vacancy (CN = 4 site) neighboring La (HfO2 host, Δμ(O) = −2.4 eV) / r2SCAN (Freysoldt) / thermal trap depth (1st electron): 1.83 eV / effective correlation energy U: 0.667 eV